{"compound": "Cr2Ru", "space_group": "Fd-3m", "method": "MN12-SX", "theoretical bandgap [eV]": 0.00}